When Cr1 Fe1 Li2 O4 [Imma] is calculated with r2SCAN+U, the magnetic moment is 0.25 μB per atom.

We ran DFT (r2SCAN) on Ag24 Au1 F48 Sr7 [Cmm2] (remark: the magnetic order is undecided) and found that its magnetic moment is 0.09 μB per atom.